Calculated properties

1. the gas-phase reaction B(OiPr)3 + HF → BF(OiPr)2 + iPrOH: transition-state theory on PBE0-D3(BJ) (remark: not checked against measurements; the barrier from the reactants' complex may be much higher) decadic logarithm of the rate per molecule (s⁻¹) at T = 200 °C with 100 Pa of the co-reactant -4.4, decadic logarithm of the rate per molecule (s⁻¹) at T = 300 °C with 100 Pa of the co-reactant -3.2, decadic logarithm of the rate per molecule (s⁻¹) at T = 400 °C with 100 Pa of the co-reactant -2.3
2. polar o-ZrO2 co-doped with cation-site Ga (3.12%) and anion-site F (1.56%), zero stress, one Zr31GaO63F SQS supercell, coherent switching, oxygen moving across the cation planes, Pbcm pathway: GGA-PBEsol (remark: not checked against measurements) energy barrier to polarisation reversal, ΔE_b 127.2 meV per formula unit, relative energy of the reversed state (initial state = 0, dopants not redistributed) 0.1 meV per formula unit, c-axis spontaneous polarization, half the polarization change on switching 68.0 μC/cm2
3. gas-phase reaction MoF4 → MoF3 + F: CCSD(T)//PBE0-D3(BJ) bond dissociation enthalpy at 298 K 426.5 kJ mol⁻¹
4. anatase TiO2 (I41/amd), Si on O's site, in the growth that favours it most, with chemical potentials relative to the elements of -1.08 eV for Si and -3.99 eV for O: r2SCAN with HSE06 band edges (remark: an unsure finite-size correction; not checked against measurements) E_form at the VBM (q = +6) -19.04 eV, formation energy for E_F in the middle of the band gap -8.14 eV
5. amorphous indium gallium oxide with an atomic In:Ga ratio of 2:1, O atom (bonded to 1 In and 2 Ga; 3.97 Å from the defect) at interstitial H (charge -1; as H on metal; nearest metals In at 1.9 Å, In at 1.9 Å, Ga at 2.5 Å, Ga at 2.6 Å and In at 3.2 Å): LAK on r2SCAN geometries (remark: such values missed their lab check; a learned potential made the glass; usually not the lowest form at this charge; includes a lasting rearrangement of the glass) ¹⁷O quadrupole coupling C_Q (eQV_zz/h) 5.61 MHz
6. 4H-SiC, interstitial oxygen, 4H polytype, -2 charge state, defect concentration 1×10²⁰ cm⁻³, free-carrier scattering neglected, directionally averaged: r2SCAN + T-matrix and Boltzmann transport (remark: this method missed its lab check on dopants that give free carriers; the defect's scattering is probably a little low) 300 K lattice thermal conductivity with phonon MFPs boundary-limited to 20 nm 26.2 W m-1 K-1, 300 K lattice thermal conductivity with phonon MFPs boundary-limited to 100 nm 61.3 W m-1 K-1, 300 K lattice thermal conductivity with phonon MFPs boundary-limited to 1000 nm 132 W m-1 K-1
7. Si (Fd-3m, No. 227), ordered alloy with Pb substituting for 1 of 16 Si atoms, F-43m Si15Pb cell, zero net charge, [111] tensile loading, transverse and shear stresses relaxed: r2SCAN meta-GGA deformation energy ΔE at 1% strain in tension 1.1 meV/atom, deformation energy ΔE at 2.5% strain in tension 7.0 meV/atom, deformation energy ΔE at 5% strain in tension 27.2 meV/atom, deformation energy ΔE at 7.5% strain in tension 59.2 meV/atom, deformation energy ΔE at 10% strain in tension 101.3 meV/atom, deformation energy ΔE at 12.5% strain in tension 151.3 meV/atom
8. H interstitial in 1:1:2 (In:Ga:Zn) amorphous In-Ga-Zn oxide, q = -1, H–Ga = 1.72 Å, H–In = 1.88 Å, nearest O at 2.46 Å from H: r2SCAN meta-GGA (remark: a learned potential made the glass; this method's wavenumbers just missed their lab check) highest harmonic vibrational frequency of H 1675 cm⁻¹, Bader charge of the hydrogen atom -0.46 e
9. amorphous HfO2 with 6.7 OH/nm², reaction O-H* + Ru(EtCp)2 → O-Ru(EtCp)* + EtCpH (Ru(EtCp)2 = bis(ethylcyclopentadienyl)ruthenium) at a full inhibitor layer of ethanol (bound by EtOH + OH* → C2H5O* + H2O; 5.9 per nm²), 1.19 nm² slab cell, gas phase at 10 Pa: transition-state theory on rev-vdW-DF2//r2SCAN+rVV10 (remark: not checked against measurements; from a constrained structure, not a true saddle; one patch of a glass that a learned potential made; with estimated vibrations) lg(k/s⁻¹) for the reaction starting from the adsorbed state, 250 °C -53.9
10. substitutional Cu on the Ni site at the Σ5(310)[001] symmetric tilt grain boundary of CsCl-type NiAl, 1.29 solute atoms/nm²: r2SCAN meta-GGA shortest Cu-Ni contact 2.35 Å, shortest Cu-Al contact 2.48 Å, extra boundary-normal displacement of the grains compared with the clean boundary (positive = expansion) 0.01 Å
11. wurtzite-structure AlN containing 8.33 at.% zinc and 8.33 at.% zirconium relative to total cations, zero stress, one Al40Zn4Zr4N48 special quasirandom structure (SQS): r2SCAN meta-GGA (remark: not checked against measurements) a-axis length 3.169 Å, unit-cell parameter c 5.021 Å
12. gas-phase reaction ReCp(C2H4)(CO)2 → ReCp(C2H4)(CO) + CO: a collision-limit estimate on ωB97M-V//PBE0-D3(BJ) (remark: not checked against measurements) upper limit of log10 k∞ (k∞ in s⁻¹) at 200 °C -7.5, upper limit of log10 k∞ (k∞ in s⁻¹) at 300 °C -3.1, upper limit of log10 k∞ (k∞ in s⁻¹) at 400 °C 0.1
13. polar orthorhombic Hf0.5Zr0.5O2 containing Si on 3.12% of cation sites and uncompensated V_O on 1.56% of O sites, zero stress, one Zr16Hf15SiO63 SQS supercell, coherent switching path through the t-phase: r2SCAN+rVV10 mean anion–cation relative displacement 0.522 Å, effective anion charge averaged over the switching path -2.01 e
14. gas-phase dissociative ionization e⁻ + PMe2(NCO) → PMe(NCO) + CH3⁺ + 2 e⁻: r2SCAN-D4//ωB97X-D3(BJ) (remark: not checked against measurements) thermodynamic threshold (T = 0 K) 12.88 eV
15. bare tungsten(110), reaction Hf(NMe2)4 → Hf(NMe2)3* + NMe2* (Hf(NMe2)4 = tetrakis(dimethylamido)hafnium) at a full inhibitor layer of ethanethiol (bound by EtSH → C2H5S* + ½ H2; 6.1 per nm²), less one molecule per cell,, 1.48 nm² slab cell, gas phase at 10 Pa: transition-state theory on optB88-vdW//r2SCAN+rVV10 (remark: not checked against measurements; an unconfirmed saddle; the product can fall back, so it assumes a further step that takes 1 s; with estimated vibrations) log10 of the net turnover frequency in s⁻¹ at 150 °C, neglecting competing reactions -25.8, log10 of the net turnover frequency in s⁻¹ at 250 °C, neglecting competing reactions -24.6, log10 of the net turnover frequency in s⁻¹ at 350 °C, neglecting competing reactions -23.8
16. elementary step SiBrN(CH3)2* + * → SiN(CH3)2* + Br* on Mo3Si(110) with Si termination: optB88-vdW//rev-vdW-DF2 (remark: not checked against measurements) reaction energy with each species adsorbed separately 0.24 eV
17. gaseous GeCl3(OSiH3)⁻, doublet, anion of: trichloro(siloxy)germane: ωB97X-D3(BJ) zero-point energy correction 0.902 eV
18. TiAl (P4/mmm), interstitial C, most stable site, C next to 2 Al and 4 Ti, C taken from CH4 with release of H2: r2SCAN+rVV10 on rescaled r2SCAN geometries (remark: not checked against measurements; run without spin, though r2SCAN would give the crystal moments) dissolution energy neglecting zero-point vibrations 0.45 eV, ΔE_sol (with r2SCAN ZPE correction) -0.10 eV
19. monoclinic (P21/c) Hf0.5Zr0.5O2 with Se on 3.12% of the anion sites, zero stress, one Hf16Zr16O62Se2 special quasirandom structure (SQS): r2SCAN meta-GGA one third of the trace of the static dielectric tensor at fixed strain 20.7, smallest principal component of the clamped static dielectric tensor 16.8, intermediate principal clamped static permittivity ε^S 22.1, largest principal static ε_r at constant strain 23.2
20. heavily antimony-doped β-Ga2O3 (C2/m) with dopants occupying 4.17% of the gallium sites (1.6×10²¹ atoms/cm³), ordered neutral dopants, site CN = 6 (O neighbors), undoped-host lattice (r2SCAN), site sym. m, w/o SOC: r2SCAN meta-GGA (remark: not checked against measurements; another form is close in energy, and other methods may prefer it) calculated mean energy of the Sb s level in the gap (above the valence band edge) 2.34 eV, calculated bottom of the Sb s level in the gap (above the valence band edge) 2.07 eV, calculated top of the Sb s level in the gap (above the valence band edge) 2.43 eV, filling of the Sb s level in the gap 100 %, share on Sb of the Sb s level in the gap 34 %
21. perovskite modification of PbTiO3, (001)-oriented film under 0% biaxial strain, Amm2 phase, pseudocubic axes with a ≤ b: GGA-PBEsol (remark: not checked against measurements; the cell is polar, so this may be a frozen ferroelectric's response) P_ion (formal charges) 45.7 μC/cm2
22. Hf2Pd (Fd-3m), r2SCAN structure: r2SCAN+SOC (remark: it has a gap, or nearly one, in some functional, so may be no metal) ρ₀ × λ, isotropic constant electron mean free path 27.4 ×10⁻¹⁶ Ω m²
23. elementary step CH3CCH* + * → CH3CC* + H* on RuAl(100) with Al termination: rev-vdW-DF2 (remark: this method missed its lab check; the program warned about an electronic state) reaction barrier measured from the adsorbed reactant 0.91 eV
24. a-InGaZnO4 model prepared by cooling at 3 K/ps, In atom (bonded to 6 O; 3.92 Å from the defect) (the higher in shift of 2 such) at an O vacancy holding one H (charge +1; as H on metal; the missing O was bonded to 2 In and 1 Ga; nearest metals Ga at 1.8 Å, In at 2.0 Å, In at 2.4 Å, Zn at 3.2 Å and Zn at 3.3 Å): r2SCAN meta-GGA (remark: not checked against measurements; a learned potential made the glass; without the cell's charged background, about 0.2 eV higher per unit of positive charge; with the core hole its sign may differ) In 1s binding energy shift in the initial-state approximation, relative to the In mean in the pristine film 0.37 eV, ΔE_B(In 1s, initial state) with respect to the same site in the defect-free cell 0.43 eV
25. GeSi3 (P-4m2), Ta on Ge's site, an ordered alloy: HSE06 hybrid DFT (remark: spin-orbit coupling matters here, and is left out; less sure for a partly filled d or f shell; this method missed its lab check) transition level ε(0/+) measured from the VBM 0.22 eV, donor ionization energy (0/+) 0.71 eV, acceptor ionization energy (-/0) 0.66 eV, transition level ε(-/0) measured down from the CBM 0.27 eV
26. AlMe2Cl adsorbed on chlorinated α-Al2O3(0001), with 5.1 terminal Cl and 5.1 bridging OH per nm², molecular adsorbate, areal density 0.73 nm⁻²: RPBE-D3//r2SCAN+rVV10 (remark: not checked against measurements; counts from the monomer, though the vapour can be largely dimers) energy of adsorption, negative when adsorption is favorable -0.56 eV
27. cation-codoped polar orthorhombic HfO2 containing Sc (12.5% of cation sites) and Ta (12.5% of cation sites), zero stress, one Hf24Sc4Ta4O64 special quasirandom structure (SQS): r2SCAN+rVV10 average QTAIM atomic charge of Sc 2.13 e, average QTAIM atomic charge of Hf 2.73 e, average QTAIM atomic charge of Ta 3.04 e, average QTAIM atomic charge of O -1.35 e
28. amorphous SiO2 with 4.1 OH per nm², reaction O-H* + O-Hf(NEt2)3* → (O)2Hf(NEt2)2* + HNEt2 (later ligand exchange; following O-H* + Hf(NEt2)4 → O-Hf(NEt2)3* + HNEt2; the grafted Hf is bonded to one O of the surface), 1.45 nm² cell: r2SCAN+rVV10 (remark: one patch of a glass that a learned potential made) zero-point correction to the activation barrier -0.06 eV
29. clean (111) surface of iridium, O atom (bonded to C and Si; one of 2 alike) of intact adsorbed Si(OEt)4, θ = 0.98 nm⁻²: PBEsol ΔSCF on r2SCAN+rVV10 geometries (remark: not checked against measurements) core-level O 1s binding-energy shift (relative to O bonded to C and Si in gaseous Si(OEt)4, after adding the adsorbate-free surface's work function) 0.17 eV
30. gas-phase reaction V(vinyl)Cl3 → VCl3 + vinyl: ωB97M-V//PBE0-D3(BJ) (remark: not checked against measurements; unsure, as CCSD(T) disagrees) bond dissociation enthalpy at 298 K 190.9 kJ mol⁻¹, ΔG_rxn at 298 K and 1 bar 141 kJ mol⁻¹, ΔG_rxn at 500 K and 1 bar 106 kJ mol⁻¹, ΔG_rxn at 700 K and 1 bar 72 kJ mol⁻¹
31. MgO, substitutional rhodium on the magnesium site, defect charge +1, conc. 1E20 cm-3, temp. 300 K, relaxation-time approx., w/o free-carrier scattering: r2SCAN + T-matrix and Boltzmann transport (remark: this method missed its lab check on dopants that give free carriers; the defect's scattering is probably a little low) phonon frequency at 50% thermal conductivity accumulation 6.3 THz, phonon MFP at 50% thermal conductivity accumulation 25 nm
32. gaseous NbMe3⁻, quartet, anion of: trimethylniobium: ωB97X-D3(BJ) zero-point energy correction 2.731 eV